Simulation summary

Within PET-OMat-S (machine-learned potential), In-site Cd (CdIn) (site 6 of 7) in In7P4As2Sb (Imm2) (1/14 substitution) is found to have a ΔE_sub of 0.66 eV.

Within DFT-r2SCAN, a film, in (101) orientation, of LaY2Sc2 (roughly 12 angstroms thick, using the ordered phase's crystallographic axes) is found to have a calculated E_gap of 0.00 eV.

A neutral N interstitial in Y2ScZr3N6 (C2/m) (36-atom cell, from the pure elements) was studied in DFT-PBEsol, where its formation energy E_f equals 2.59 eV.

Within DFT-r2SCAN, a CaPdGa2Ge(100) slab (I4mm) (film 6.2 angstroms in thickness) is found to have a DOS within ~0.2 eV of EF of 0.467 states/eV per atom.

a Ta4Ga2N(100) slab (Pbam) (film 10.8 angstroms in thickness) was studied in DFT-PBEsol, where its surface energy σ equals 2.85 J m-2.

Within DFT-r2SCAN, the neutral N vacancy (VN) in Nb2CN (Cmc21) (supercell size: 32 atoms) is found to have an average outward movement of the atoms coordinating the defect site of 0.048 Å and a largest atomic shift in the host crystal of 0.057 Å.

a NaFeO6I(11-20) slab (P312) (film 5.0 angstroms in thickness) was studied in PBEsol+U, where its conduction band minimum below the vacuum level equals 5.39 eV.

The (010) surface of PtAu5 (Cmmm) (6.0 Å film) was studied in r2SCAN+SOC, where its vacuum work function equals 5.15 eV.

Te-site I (ITe) in Cs2PbTe2 (C2/c) (1/12 substitution) was studied in DFT-PBEsol, where its ΔE_sub equals -0.42 eV.

a GeSi5(001) slab (P2/c) (16.4 Å thick hydrogen-passivated film) was studied in DFT (LDA) (remark: doubtful: the cell's symmetry or starting geometry may have kept it from a lower structure), where its ionization potential (IP) equals 4.89 eV.

Within DSH, the neutral O vacancy (VO) (site 3 of 4) in Gd2Si2O7 (P21/c) (supercell size: 44 atoms) is found to have a calculated largest eigenvalue gap in the neighborhood of the Fermi level of 5.059 eV, a calculated gap between the highest occupied and lowest unoccupied levels of 5.059 eV, a M_tot per cell of 56 μB and a highest spin magnetic moment among all atomic sites of 6.979 μB.

Within vdW-DF-cx, Mg2InAl3O8 (C2/m) is found to have a calculated largest eigenvalue gap in the neighborhood of the Fermi level of 3.596 eV and a calculated gap between the highest occupied and lowest unoccupied levels of 3.596 eV.

Within DFT-PBEsol, the neutral Y vacancy (VY) in Y2MnNiO6 (C2/m) (supercell size: 40 atoms) is found to have a calculated gap between the highest occupied and lowest unoccupied levels of 0.000 eV.

Cd-site Ge (GeCd) in Cd2SnO4 (Pbam) (Ge doping level: 6.25%) was studied in DFT-HSE06, where its unit-cell edge length a equals 5.612 Å, its lattice constant b equals 9.924 Å, its length of lattice vector c equals 3.195 Å, its average nearest-neighbor distance at the 6-coordinate dopant site equals 2.404 Å and its change in average atomic volume equals 0.366 %.

Within DD-RSH-CAM, Zn substituting for Mg in Mg2AgAlS4 (I-42m) (1 in 10) is found to have a calculated largest eigenvalue gap in the neighborhood of the Fermi level of 4.341 eV and a calculated gap between the highest occupied and lowest unoccupied levels of 4.341 eV.

Within DFT-r2SCAN, Y6ScGaN8 (P2/m) is found to have a unit-cell edge length a of 5.905 Å, a lattice constant b of 3.369 Å and a length of lattice vector c of 11.10 Å.

The neutral In vacancy (VIn) (12-fold site) in ZrIrIn5 (P4/mmm) (supercell size: 28 atoms) was studied in DFT-PBEsol, where its DOS within ~0.4 eV of EF equals 0.408 states/eV per atom.

Within DFT-PBEsol, Sr12SiGe3O4 (Pm) (remark: doubtful: the gap is so narrow that the bands may be inverted) is found to have a harmonic mean of the directional hole effective masses of 0.136 m_0.

a KNaC2(010) slab (Pnma) (film 10.9 angstroms in thickness) was studied in DFT-PBEsol, where its surface energy σ equals 0.44 J m-2.

Within BLYP, Hf2ZrZnP (Cmc21) (remark: doubtful: it includes the strain energy of another functional's geometry) is found to have a ΔH_mix relative to Zr3ZnP (Cmcm) and Hf3ZnP (Cmcm) of 1.925 meV/atom.

A neutral C interstitial (C_i) in V5Al2C3 (R-3m) (supercell size: 40 atoms) was studied in v2-sregTM, where its DOS within ~0.4 eV of EF equals 0.531 states/eV per atom.

Within DFT-HSE06, an In(10-10) slab (P63/m) (film 10.1 angstroms in thickness) (remark: doubtful: it includes the strain energy of another functional's geometry) is found to have a surface energy σ of 0.29 J m-2. Experimentally, In (I4/mmm) has a mean surface energy of 0.63 J/m² (generally measured just below melting point).

Y2Ta2C3 (C2/m) was studied in DFT-PBEsol, where its DOS within ~0.2 eV of EF equals 0.476 states/eV per atom, its Voigt–Reuss–Hill shear modulus equals 115.2 GPa, its Young's modulus (Voigt–Reuss–Hill average) equals 279.7 GPa, its Poisson's ratio from the Hill-averaged bulk and shear moduli equals 0.214, its speed of sound (longitudinal, polycrystalline) equals 5.930 km s⁻¹ and its vt (polycrystal) equals 3.577 km s⁻¹.

Within PBEsol+SOC, RbMoPO5Cl (P4/nmm) is found to have a magnetic moment of 0.11 μB per atom.